Computed values

a freestanding HfO₂ membrane with (112) faces and 7 cation layers, derived from the tetragonal P42/nmc polymorph (hkl relative to a 3.6 Å × 3.6 Å × 5.2 Å cell, unpassivated) was studied in r2SCAN+rVV10 (remark: not checked against measurements), where its mean surface M–(μ_2-O) bond distance equals 2.01 Å, its average Bader charge of surface O_2c equals -1.26 e, its mean surface M–(μ_3-O) bond distance equals 2.10 Å and its average Bader charge of surface O_3c equals -1.31 e.